Calculated properties

ordered GaP0.5Sb0.5 (space group No. 1), neutral vacancy on the antimony sublattice (V_Sb) (site 2 of 3), 24 atoms per supercell, pure elements as reference; OFR2 (remark: doubtful: it includes the strain energy of another functional's geometry); defect formation energy 2.57 eV
TaIrRh (space group No. 194), neutral iridium antisite on the tantalum site (Ir_Ta), 36 atoms per supercell, pure elements as reference; r2SCAN; defect formation energy 2.96 eV
K3CuC4N4 (space group R3c), neutral N vacancy (site 1 of 2), 24-atom cell, from the pure elements; r2SCAN+rVV10; defect formation energy 5.67 eV
Ca6TiO8 (space group No. 225), neutral oxygen self-interstitial (O_i), 30 atoms per supercell, pure elements as reference; MACE-MPA-0 (machine-learned potential); defect formation energy 0.51 eV
BaIn2Te4 (space group I422), neutral Te-on-In antisite, 28-atom cell, from the pure elements; MACE-MPA-0 (machine-learned potential); defect formation energy 1.69 eV
ScTi3As2 (space group No. 107), neutral arsenic antisite on the titanium site (As_Ti) (5-fold site), 30 atoms per supercell, pure elements as reference; OFR2 (remark: doubtful: it includes the strain energy of another functional's geometry); defect formation energy 2.38 eV
Cu2CdGeSe4 (copper cadmium germanium selenide) (space group No. 7), neutral copper antisite on the germanium site (Cu_Ge), 32 atoms per supercell, pure elements as reference; LDA (remark: doubtful: it includes the strain energy of another functional's geometry); defect formation energy 1.03 eV
CaMgSc4O8 (space group No. 160), neutral vacancy on the oxygen sublattice (V_O) (next to 1 Ca, 1 Mg and 2 Sc), 28 atoms per supercell, pure elements as reference; r2SCAN; defect formation energy 6.98 eV
Yb5Au3 (space group No. 140), neutral gold antisite on the ytterbium site (Au_Yb) (4-fold site), 32-site supercell, μ_Yb at the Yb-rich limit; r2SCAN; defect formation energy 1.92 eV
NiAg2Cu4 (space group No. 107), neutral copper antisite on the nickel site (Cu_Ni), 35 atoms per supercell, pure elements as reference; PBEsol; defect formation energy -0.09 eV
In2Ga2As3Sb (space group Pmm2), neutral Sb-on-Ga antisite (next to 2 As and 2 Sb), 32-atom cell, from the pure elements; HSE06 (remark: doubtful: it includes the strain energy of another functional's geometry); defect formation energy 1.90 eV
MoSTe (space group No. 187), neutral vacancy on the sulfur sublattice (V_S), 54 atoms per supercell, pure elements as reference; LDA (remark: doubtful: it includes the strain energy of another functional's geometry); defect formation energy 3.88 eV
SrPdF6 (space group No. 148), neutral vacancy on the palladium sublattice (V_Pd), 32 atoms per supercell, pure elements as reference; r2SCAN (remark: doubtful); defect formation energy 10.43 eV
NaScPb2O6 (space group No. 146), neutral scandium self-interstitial (Sc_i), 30 atoms per supercell, pure elements as reference; LDA (remark: doubtful: it includes the strain energy of another functional's geometry); defect formation energy -6.46 eV
MnPt9Sn2 (space group No. 123), neutral vacancy on the platinum sublattice (V_Pt) (site 1 of 4), 24 atoms per supercell, pure elements as reference; PBEsol; defect formation energy 2.21 eV
Ba2F2BrI (space group P4mm), neutral Br vacancy, 24-atom cell, from the pure elements; MS1 (remark: doubtful: it includes the strain energy of another functional's geometry); defect formation energy 4.13 eV